DFT results

SevenNet-0 (machine-learned potential) gives NiBaS2O8 (R-3) a C44 of 29.05 GPa, a polycrystalline Poisson's ratio ν (Hill average) of 0.266, a longitudinal sound velocity vl (polycrystalline) of 4.637 km s⁻¹, an aggregate shear-wave velocity VS of 2.619 km s⁻¹ and a θD from elastic constants of 367.7 K. HSE06 predicts that Ag3CeSb2 (P-3m1) has a calculated E_gap of 0.00 eV. BEEF-vdW predicts that Sc3RhCo2 (I4/mmm) (at 1.5 GPa) has a DOS within ~0.4 eV of EF of 0.485 states/eV per atom, a DOS spin polarization near EF of 11.19 % and a max. atomic spin moment ms of 0.608 μ_B. r2SCAN predicts that Hf2Pt2GaBi (P-4m2) has a reciprocal of the direction-averaged inverse hole effective mass of 0.310 m_0, a polycrystalline shear modulus in the Voigt-Reuss-Hill approximation of 61.40 GPa, a VRH-averaged elastic modulus E of 161.8 GPa, a C11 of 237.5 GPa and a C12 of 89.27 GPa. PBEsol predicts that Ag2AlGaTe4 (Pc) has a reciprocal of the direction-averaged inverse hole effective mass of 0.152 m_0. HSE06+D3(BJ) predicts that CuO2F (C2221) (-1% biaxial strain in the (001) plane) (remark: doubtful) has a calculated E_gap of 0.38 eV. PBEsol gives indium monoselenide (I4/mmm) (+1% biaxial strain in the (001) plane) a calculated E_gap of 0.00 eV. Experiment gives unstrained InSe (phase not stated) a band gap of 1.2 eV (approximate). r2SCAN predicts that Zr4Fe7Ge6 (Im-3m) (+3% biaxial strain in the (001) plane) has a magnetization M of 0.99 Bohr magnetons per atom. r2SCAN+D3(BJ) predicts that TiTeSe2 (Pm) (+1.2% uniaxial strain along [100]) has a calculated E_gap of 0.00 eV. PBEsol gives cotunnite (PbCl2) (Pnma) (+1.5% shear strain between [010] and [100]) (remark: without LO-TO splitting) a highest phonon wavenumber at q = 0 (without LO–TO splitting) of 220 1/cm. MACE-MPA-0 (machine-learned potential) gives Al8As3Sb5 (R3m) a C44 of 23.50 GPa, a polycrystalline Poisson's ratio ν (Hill average) of 0.304, a Vickers hardness HV from an empirical formula of 3.954 GPa, a longitudinal sound velocity vl (polycrystalline) of 4.829 km s⁻¹, an aggregate shear-wave velocity VS of 2.561 km s⁻¹ and a θD from elastic constants of 283.1 K. r2SCAN-L predicts that Ir3FeHf4 (I4/mmm) (remark: doubtful: it includes the strain energy of another functional's geometry) has a ΔEf of -0.84 eV/atom. r2SCAN predicts that Nb12Li7N24 (P-1) (on the lattice of Li7Nb12O24) has a calculated E_gap of 0.00 eV. LDA+SOC predicts that FeGa (Pm-3m) has a magnetization M of 0.32 Bohr magnetons per atom. PBEsol+DMFT gives IrRu7 (I4/mmm) (on the lattice of Fe7Ir) a max. long-lived d moment (PM state) of 0.199 μ_B, a maximum equal-time d-shell moment of 1.562 μ_B and a quasi-particle mass in units of the bare band mass of 1.244. HSE06 predicts that Pt8SeS7 (P1) (+1.6% uniaxial strain along [010]) has a calculated E_gap of 1.17 eV.